Calculated properties

When AgRbSn2O3 (space group R-3m) is calculated with r²SCAN, the onset of strong absorption (10 per μm) is 2.205 eV, the reflectance at 589 nm is 24.66 %, the refractive index at 589 nm is 2.921, the extinction coefficient at 589 nm is 0.367, the refractive index at 193 nm is 1.640 and the extinction coefficient at 193 nm is 0.835. We ran RS-DDH on Ca5Bi2O2 (space group P4/mmm, tetragonal) and found that its onset of strong absorption (10 per μm) is 1.975 eV, its reflectance at 589 nm is 29.09 %, its refractive index at 589 nm is 3.223, its extinction coefficient at 589 nm is 0.589, its refractive index at 193 nm is 1.275 and its extinction coefficient at 193 nm is 1.580.